At the DD-PBE0 on HSE06 geometries level, the C-N pair (C(O)–N(O)) in orthorhombic HfO2 (Pca2_1, orthorhombic) (charge 0, spin 1/2, on the O site with 4 Hf at a mean 2.18 Å and the O site with 4 Hf at a mean 2.18 Å, about C1 symmetry, nucleus: Hf with 6 O at 2.02 to 2.22 Å and 1 N at 2.41 Å, 3.62 Å from the atom with the most spin) (remark: the electron may be partly the host's own; the isotropic part lacks core polarization) shows an isotropic hyperfine coupling constant of ¹⁷⁷Hf of 34.6 MHz and a ¹⁷⁷Hf anisotropic hyperfine parameter b (A∥ = a + 2b) of 2.08 MHz.